Simulation summary

PBEsol+DMFT predicts that a neutral vanadium vacancy (site 2 of 2) in ordered V2Ge0.5Si0.5N (P-6m2) (supercell of 32 atoms) has a maximum long-time d-shell magnetic moment in the paramagnetic phase of 0.259 μ_B and a largest equal-time local magnetic moment of any d shell of 1.844 μ_B.
HSE06 predicts that Pt substituting for Mg (6-fold site) in Mg2TiO4 (P4122) (1 in 8) has a calculated maximum bandgap in the neighbourhood of the Fermi energy of 2.707 eV and a calculated occupied-unoccupied gap of 2.707 eV.
HSE06 predicts that a (11-20)-oriented surface of AsGaRa (P3m1) (6.5 Å thick film) has a calculated Eg of 0.59 eV.
SOGGA predicts that a (100)-oriented surface of AsRhS (Pmn2_1) (9.1 Å thick film) has a vacuum work function of 4.98 eV.
HSE06+D3(BJ) gives a Bi atom occupying a Hf lattice site (site 1 of 2) in Hf2S8TaZr (P2/m) (1 of 4 replaced) an average DOS within approximately ±0.4 eV of the Fermi level of 0.238 states/eV per atom.
PBEsol gives Mn substituting for Cr in HCrO2 (Pc) (1 in 12) a cell spin magnetic moment of 1 μ_B and a largest on-site spin moment of 3.238 μ_B.
HSE06 gives Au4Li2Pd (Immm) a calculated Eg of 0.00 eV.
r2SCAN predicts that the (110) surface of TiMo2 (I4/mmm) (8.8 Å film) has a nearest-neighbor distance averaged over all atoms of 2.616 Å, a slab thickness d between the centres of the outermost atoms of 6.504 Å and a closest atom–atom distance of 2.574 Å.
PET-OMat-S (machine-learned potential) predicts that Co6CuTi5 (Immm) has a volume per atom of 12.7 Å3/atom.
HSE06 predicts that AsLi2S4Tl (I-42m) has a volume per atom of 22.9 Å3/atom.
HSE06 predicts that a (0001)-oriented surface of V4W (R-3m) (13.0 Å thick film) has an average DOS within approximately ±0.2 eV of the Fermi level of 0.946 states/eV per atom.
ωB97X predicts that ordered AlP0.5Sb0.5 (R3m) has a calculated maximum bandgap in the neighbourhood of the Fermi energy of 5.694 eV and a calculated occupied-unoccupied gap of 5.694 eV.
MACE-MPA-0 (machine-learned potential) gives a (010)-oriented surface of ClO2SbSr (P2_1/m) (12.5 Å thick film) a surface energy per unit area of 0.42 J m⁻².
HSE06 predicts that a neutral As-on-Li antisite defect in AsCaLi (P4/nmm) (supercell of 24 atoms) has a calculated maximum bandgap in the neighbourhood of the Fermi energy of 1.102 eV and a calculated occupied-unoccupied gap of 1.102 eV.
r2SCAN predicts that a (010)-oriented surface of ordered InP0.4As0.4Sb0.2 (Cm) (8.6 Å thick film) has a surface energy per unit area of 0.56 J m⁻².
PBEsol gives the neutral O interstitial in InPtTi6 (Pm-3) (32-site supercell, all Δμ = 0 relative to the elemental phases) a formation energy of -4.11 eV.
PBEsol predicts that a Br atom occupying a Cl lattice site in ClNaO2 (C2/c) (1 of 6 replaced) has a substitutional energy of 0.14 eV.
PBEsol gives a (100)-oriented surface of ordered Mg0.4Cd0.6S (I-4m2) (4.1 Å thick film) a surface energy per unit area of 0.43 J m⁻².
HSE06 predicts that an O atom occupying a Cl lattice site (next to 1 Mg and 2 Mn) in a sheet of Cl6Mg2Mn (1 of 18 replaced) (remark: doubtful) has an IP of 7.34 eV.
vdW-DF-C09 gives a (110)-oriented surface of IrLiSbSc (F-43m) (6.8 Å thick film) (remark: doubtful: it includes the strain energy of another functional's geometry) a surface energy per unit area of 1.52 J m⁻².
PBEsol+DMFT predicts that Al2Co3GaIn (C2/m) has a maximum long-time d-shell magnetic moment in the paramagnetic phase of 0.250 μ_B, a largest equal-time local magnetic moment of any d shell of 1.353 μ_B and a quasiparticle mass enhancement of 1.574.
r2SCAN predicts that a neutral Sc vacancy in ordered Sc0.5Ga0.5N (R-3m) (28-site supercell, all Δμ = 0 relative to the elemental phases) has a formation energy of 9.07 eV.
HSE06 predicts that Ba2Lu2O5SrTe (I4/mmm) has a calculated Eg of 3.25 eV.
r2SCAN gives a (010)-oriented surface of NO3Sc3 (P2_1/m) (6.3 Å thick film) a surface energy per unit area of 2.01 J m⁻².
HSE06 gives AgPt6W (P4/mmm) an average DOS within approximately ±0.4 eV of the Fermi level of 0.473 states/eV per atom.
RS-DDH predicts that Ge substituting for Sb in LiTl2SbCl6 (C2/m) (1 in 4) has a calculated maximum bandgap in the neighbourhood of the Fermi energy of 2.157 eV, a calculated occupied-unoccupied gap of 1.756 eV, a cell spin magnetic moment of 1 μ_B and a largest on-site spin moment of 0.295 μ_B.
r2SCAN+rVV10 predicts that a (010)-oriented surface of AlNiW (Cmmm) (14.7 Å thick film) has a calculated Eg of 0.00 eV.
r2SCAN+D3(BJ) predicts that a 2D sheet of GeI2La2 (R-3m) (layer count 2) has an electron affinity of 4.42 eV.
rVV10 predicts that Cl substituting for S (next to 1 Cu, 1 Hf and 2 Sc) in ScCuHfS4 (Imma) (1 in 16) (remark: doubtful: it includes the strain energy of another functional's geometry) has a substitutional energy of -0.17 eV.
r2SCAN gives a thin (110)-oriented layer of AuCuPd4 (film thickness ~12 Å) an average DOS within approximately ±0.2 eV of the Fermi level of 1.212 states/eV per atom.
HSE06 predicts that a (010)-oriented surface of Lu2Pt (Pnma) (9.2 Å thick film) (remark: doubtful: it includes the strain energy of another functional's geometry) has a surface energy per unit area of 1.17 J m⁻².
HSE06 gives a (11-20)-oriented surface of RhRu5 (P-6m2) (6.7 Å thick film) a calculated Eg of 0.00 eV.